formula  space group  system  functional  remark  result
Ti₂CN  I4₁/amd  tin replacing carbon, ordered alloy  RPBE on r²SCAN geometries  not checked against measurements  solution energy (against bulk Sn and diamond) 8.41 eV
nickel interstitial in amorphous Si₂N₂O  -  q = -1 e, Fermi level in mid-gap, arithmetic mean over the global-minimum sites of the cells  HSE06 on r²SCAN geometries  not checked against measurements; a learned potential made the glass; the guest binds to a flaw of the glass in some cells; this method may prefer other sites  solution energy (against a free Ni atom) -1.59 eV
dimolybdenum carbide  Pbcn  iridium replacing carbon, chemical-potential range limited by precipitation of the pure elements or by vacancies forming spontaneously, without other compounds as competing phases  PBEsol on r²SCAN geometries  not checked against measurements  solution energy (Mo-rich, Ir from bulk Ir) 4.74 eV; solution energy (C-rich, Ir from bulk Ir) 5.34 eV
niobium trialuminide  I4/mmm  molybdenum replacing niobium, chemical-potential range limited by precipitation of the pure elements or by vacancies forming spontaneously, without other compounds as competing phases  optB86b-vdW on r²SCAN geometries  not checked against measurements  solution energy (Nb-rich, Mo from bulk Mo) 0.45 eV; solution energy (Al-rich, Mo from bulk Mo) -1.22 eV